Calculated properties

We ran HSE06 on Pb2HfTiO6 [P4/mmm] (external pressure of 5 GPa) and found that its calculated band gap is 2.85 eV.
When CaCu5-type LaCo5 [P6/mmm] (+2% (0001) biaxial strain) is calculated with SevenNet-l3i5 (machine-learned potential), the energy relative to the unstrained cell is 5.566 meV/atom and the mean in-plane stress, positive in tension is 2.991 GPa.
When PbTi2GeO6 [P4mm] is calculated with PBEsol, the lowest optical phonon at the zone centre (negative if imaginary) is 14.14 cm⁻¹, the mean electronic relative permittivity is 6.342, the long-wavelength refractive index (mean over directions) is 2.518 and the birefringence (extraordinary less ordinary index) is -0.061.
We ran WC on Tl3AsSe3 [R3m] and found that its hole mass (harmonic mean over directions) is 0.291 m_e.
When Hf3TiO8 [I-42m] is calculated with PBEsol, the lowest optical phonon at the zone centre (negative if imaginary) is 68.89 cm⁻¹, the mean electronic relative permittivity is 5.469, the long-wavelength refractive index (mean over directions) is 2.338 and the birefringence (extraordinary less ordinary index) is -0.132.
We ran PET-OMat-S (machine-learned potential) on TiVMnRu [P4mm] and found that its elastic constant C44 is 72.20 GPa, its Poisson's ratio (Hill average) is 0.297, its longitudinal speed of sound in a polycrystal is 6.544 km/s, its transverse speed of sound in a polycrystal is 3.516 km/s and its elastic Debye temperature is 493.5 K.
We ran PET-OMAD-S (machine-learned potential) on ZrSiC2 [P3m1] and found that its bulk modulus is 162 GPa.
We ran PBE+D3(BJ) on MgZn3S3Te [P3m1] (+1.5% axial strain in the [11-20] direction) and found that its energy relative to the unstrained cell is 0.973 meV/atom and its uniaxial stress, positive in tension is 0.959 GPa.
When HfZrO4 [I41/a] is calculated with SCAN (remark: doubtful: it includes the strain energy of another functional's geometry), the energy relative to the C2/m structure is -8.63 meV/atom.
When MgCdSSe [R3m] (+2.4% axial strain in the [0001] direction) is calculated with PBEsol (remark: without LO-TO splitting), the top optical phonon is 327 cm⁻¹.
When 4H-SiC (-2.4% biaxial (0001) strain at constant perpendicular cell length) is calculated with PBEsol, the calculated smallest direct gap is 3.145 eV. Experiment gives unstrained SiC (cubic, F-43m) a smallest direct gap of 6.0 eV (300 K).
We ran r2SCAN on Ni8GeSi7 [Cm] (+0.8% (001) biaxial strain) and found that its volume is 12.2 Å³ per atom.